DFT results

Q: What does HSE12s give for tantalum iridium silicide (TaIrSi) in Pnma, orthorhombic?
A: The density of states within about 0.4 eV of the Fermi level is 0.182 states/eV per atom.

Task: estimate the HSEsol+SOC result for MgZrIrRh in P-42m.
Answer: density of states within about 0.4 eV of the Fermi level 0.224 states/eV per atom

Task: estimate the r2SCAN meta-GGA result for barium rhodium bismuth oxide (BaRhBiO6) in P-31m, trigonal.
Answer: density of states within about 0.4 eV of the Fermi level 0.298 states/eV per atom

Task: estimate the DFT (PBEsol) result for the Hf-Zr-Ti-Pd compound HfZrTi2Pd2 in I4/mmm, tetragonal (I4/mmm ordering, 80% unlike pairs).
Answer: density of states within about 0.4 eV of the Fermi level 0.761 states/eV per atom and energy relative to the I4/mmm order with 100% unlike pairs 0.124 meV/atom

Task: estimate the r²SCAN+SOC result for zirconium niobium molybdenum silicide (ZrNbMo2Si2) in Pmn2_1, orthorhombic.
Answer: density of states within about 0.4 eV of the Fermi level 0.560 states/eV per atom

Task: estimate the r²SCAN+rVV10 result for URuB4 in Cmmm (+2% uniaxial strain along [001]).
Answer: density of states within about 0.4 eV of the Fermi level 0.842 states/eV per atom, energy relative to the unstrained cell 4.604 meV/atom and uniaxial stress, positive in tension 7.118 GPa

Task: estimate the r2SCAN meta-GGA result for TaTiNbMo3 in Cm.
Answer: density of states within about 0.4 eV of the Fermi level 0.944 states/eV per atom and energy relative to the P2/m order -0.934 meV/atom

Q: What does DFT (PBEsol) give for strontium manganese iridium arsenide (SrMnIrAs2) in F222, orthorhombic (+1.6% uniaxial strain parallel to [001])?
A: The density of states within about 0.4 eV of the Fermi level is 0.525 states/eV per atom, the largest spin moment on one atom is 2.487 μB, the energy relative to the unstrained cell is 0.625 meV/atom and the uniaxial stress, positive in tension is 0.726 GPa.